Computed values

HSE06 gives interstitial F (F<sub>i</sub>) in Al<sub>3</sub>InP<sub>4</sub> (#215) (chemically ordered alloy) a minimum F–P interatomic distance in charge state +1 of 1.74 Å and a minimum F–Al interatomic distance in charge state -1 of 2.08 Å.